{"formula": "Ba2O5U", "sg": "Pnma, no. 62", "xc": "DFT (r2SCAN)", "formation enthalpy [eV per atom]": -3.33}
{"formula": "O6ScSr3Y", "sg": "R-3c, no. 167", "xc": "DFT (r2SCAN)", "formation enthalpy [eV per atom]": -3.37}
{"formula": "AuRhZn2", "sg": "P4/mmm, no. 123", "xc": "DFT (r2SCAN)", "formation enthalpy [eV per atom]": -0.38}
{"formula": "Nb2CSe2", "sg": "R-3m", "xc": "r²SCAN+rVV10", "formation enthalpy [eV per atom]": -0.92}
{"formula": "GeRuSm", "sg": "P4/nmm, no. 129", "xc": "DFT (PBEsol)", "formation enthalpy [eV per atom]": -0.69}
{"formula": "In5Lu3", "sg": "Cmcm, no. 63", "xc": "DFT (PBE)", "formation enthalpy [eV per atom]": -0.36}
{"formula": "Ba2Pt2Rh", "sg": "Cmce, no. 64", "xc": "DFT (r2SCAN)", "formation enthalpy [eV per atom]": -0.69}
{"formula": "Al2GeNaRbSi", "sg": "P4/nmm, no. 129", "xc": "DFT (r2SCAN)", "formation enthalpy [eV per atom]": -0.18}